Simulation summary

At the r2SCAN on HSE06 geometries level, a F–Nb defect pair (F_O–Nb_Hf) in monoclinic hafnium dioxide (charge +1, spin 1/2, on the O site with 3 Hf at a mean 2.08 Å, about C1 symmetry, nucleus: O with 1 Nb at 2.14 Å and 3 Hf at 2.14 to 2.26 Å, 2.14 Å from the atom with the most spin) (remark: in a test radical the isotropic part was over 25% off the all-electron value) shows an isotropic hyperfine parameter a for ¹⁷O of -3.21 MHz and an axial component of the ¹⁷O hyperfine tensor, (A∥ − A_iso)/2 of -4.27 MHz.